Crystal; Space group; Theory; Permittivity at 633 nm (ε1); Permittivity at 633 nm (ε2)
Sb1 Se2; R-3m; r2SCAN+rVV10; 8.4; 6.1